Simulation summary

[rev-vdW-DF2] subsurface interstitial O under the ferromagnetic Co(0001) surface, the most weakly bound atom of an adsorbed layer of 4.2 O atoms/nm² (2 per cell), with the others left on the surface, most stable site 2.15 to 4.3 Å deep: height of O above the clean surface's top atoms = -2.87 Å, distance from O to the nearest Co = 1.90 Å, distance from O to the nearest other O of the layer = 4.41 Å, Bader charge of O = -1.06 e, change in the slab's magnetic moment = 0.3 μB